{"formula": "monoclinic Pr(SO4)(OH)", "sg": "P2_1/c", "xc": "r²SCAN", "bulk/shear modulus ratio": 2.42, "longitudinal speed of sound [km/s]": 5.44, "sound velocity vT (shear mode) [km/s]": 2.81, "average elastic wave velocity vm [km/s]": 3.15, "Debye temperature TD [K]": 412, "glass limit of κ_lat [W/(m K)]": 1.2}
{"formula": "orthorhombic LaPt3In2", "sg": "Pnma", "xc": "r²SCAN", "D(EF) with spin-orbit interaction [per eV per atom]": 0.34}
{"formula": "hexagonal ScIr6Si4", "sg": "P-6m2", "xc": "r²SCAN", "plasma energy [eV]": 2.62, "Fermi-surface rms average of vF [×10⁵ m/s]": 3.64, "resistivity–mean free path product (ρλ) [×10⁻¹⁶ Ω m²]": 29.6, "lowest free-carrier plasma energy [eV]": 2.31, "largest intraband plasma frequency [eV]": 3.16, "best-axis ρλ [×10⁻¹⁶ Ω m²]": 23.0}
{"formula": "hexagonal K6InTe4Cl", "sg": "P6_3mc", "xc": "r2SCAN+rVV10", "⟨V_Bader⟩(K) [Å³]": 23.6, "⟨V_Bader⟩(In) [Å³]": 22.6, "⟨V_Bader⟩(Te) [Å³]": 59.4, "⟨V_Bader⟩(Cl) [Å³]": 35.9}
{"formula": "orthorhombic Sc4RhGa3", "sg": "Pmm2", "xc": "r²SCAN", "bare intraband plasma frequency ħω_p [eV]": 3.13, "smallest eigenvalue of the unscreened plasma frequency tensor [eV]": 1.55, "energy of the lowest-lying plasmon [eV]": 13.86, "localized surface plasmon resonance quality factor −ε1/ε2 at 633 nm": 0.20, "total solar absorptance of an opaque surface [%]": 43, "luminous transmittance of a 10 nm thick film [%]": 33}
{"formula": "monoclinic ordered MgGa0.5Al0.5", "sg": "C2/m", "xc": "r²SCAN", "formation energy per atom [eV/atom]": -0.1}
{"formula": "Fe3Ga", "sg": "Pm-3n", "xc": "r²SCAN", "imaginary part of the interband dielectric function at 3 eV": 12, "imaginary part of the interband dielectric function at 5 eV": 7.2}
{"formula": "monoclinic HfGe2F8", "sg": "C2/m", "xc": "r2SCAN+rVV10", "Ge NQCC (absolute value) [MHz]": 101, "highest Ge NQR frequency [MHz]": 16.8}
{"formula": "rhombohedral Cs8H3Br4Cl", "sg": "R-3m", "xc": "HSE", "calculated E_gap with SO coupling [eV]": 4.21}
{"formula": "trigonal IrVI6", "sg": "P-31m", "xc": "r2SCAN+U+rVV10", "electric field gradient (EFG) Vzz at vanadium nuclei [×10²¹ V/m²]": 6.12, "electric field gradient asymmetry η at the vanadium nucleus": 0.01, "V NQCC (absolute value) [MHz]": 7.70, "highest V NQR frequency [MHz]": 1.65, "electric field gradient (EFG) Vzz at iodine nuclei [×10²¹ V/m²]": 58.0, "electric field gradient asymmetry η at the iodine nucleus": 0.96}
{"formula": "CuPSe2", "sg": "Pnma", "xc": "r²SCAN", "average Bader charge of Cu [e]": 0.47, "average Bader charge of P [e]": 0.28, "average Bader charge of Se [e]": -0.37}
{"formula": "triclinic Li7MoO6", "sg": "P1", "xc": "HSE", "calculated energy gap [eV]": 1.8}